Simulation summary

DFT (r2SCAN) gives an O atom (bonded to 2 Ga and 2 Zn; 3.57 Å from the defect) at interstitial H (charge +1; as a hydroxyl; nearest metals Zn at 2.4 Å, Zn at 2.5 Å, In at 2.7 Å, Ga at 3.5 Å and In at 3.6 Å) in amorphous InGaZnO$_4$ with a low mass density of 5.24 g cm⁻³ (remark: not checked against measurements; a learned potential made the glass; without the cell's charged background, about 0.2 eV higher per unit of positive charge; with the core hole its sign may differ) an initial-state O 1s core-level shift (CLS) from the mean O binding energy in the defect-free film of 0.98 eV and an initial-state O 1s core-level binding energy shift relative to the same atom in the defect-free structure of 0.23 eV.
DFT (r2SCAN) gives an O atom (bonded to 1 In and 2 Ga; 2.66 Å from the defect) at interstitial H (charge -1; as H on metal; nearest metals Ga at 1.5 Å, In at 1.9 Å, In at 3.1 Å, Ga at 3.2 Å and Ga at 3.2 Å) in a-InGaO (In:Ga = 1:1) (remark: not checked against measurements; a learned potential made the glass; usually not the lowest form at this charge; without the cell's charged background, about 0.2 eV higher per unit of positive charge; with the core hole its sign may differ) an initial-state O 1s core-level shift (CLS) from the mean O binding energy in the defect-free film of 0.05 eV and an initial-state O 1s core-level binding energy shift relative to the same atom in the defect-free structure of -0.21 eV.
DFT (r2SCAN) gives an O atom (neighbours Zn at 1.89 Å (which has 4 O), Zn at 1.94 Å (4 O), In at 2.02 Å (6 O); 3.25 Å from the defect) at an O vacancy holding one H (charge -1; as H on metal; the missing O was bonded to 2 In and 1 Ga; nearest metals Ga at 1.7 Å, In at 2.1 Å, Zn at 2.7 Å, In at 3.4 Å and Zn at 3.5 Å) in amorphous In-Ga-Zn-O (In:Ga:Zn = 4:2:3) (remark: not checked against measurements; a learned potential made the glass; it may ionize in a larger cell; metals trap two of the electrons, and in HSE06 such forms are almost never as stable as charge +1; includes a lasting rearrangement of the glass; without the cell's charged background, about 0.2 eV higher per unit of positive charge; with the core hole its sign may differ) an initial-state O 1s core-level shift (CLS) from the mean O binding energy in the defect-free film of -1.23 eV and an initial-state O 1s core-level binding energy shift relative to the same atom in the defect-free structure of -0.89 eV.
DFT (r2SCAN) gives an O atom (bonded to 3 In and 1 Ga; 2.94 Å from the defect) at an O vacancy holding one H (charge -1; as H on metal; the missing O was bonded to 3 In and 1 Ga; nearest metals In at 1.7 Å, Ga at 2.2 Å, In at 2.2 Å, Ga at 2.5 Å and Ga at 3.5 Å) in a-InGaO (In:Ga = 2:1) (remark: not checked against measurements; a learned potential made the glass; metals trap two of the electrons, and in HSE06 such forms are almost never as stable as charge +1; without the cell's charged background, about 0.2 eV higher per unit of positive charge; with the core hole its sign may differ) an initial-state O 1s core-level shift (CLS) from the mean O binding energy in the defect-free film of 0.15 eV and an initial-state O 1s core-level binding energy shift relative to the same atom in the defect-free structure of -0.18 eV.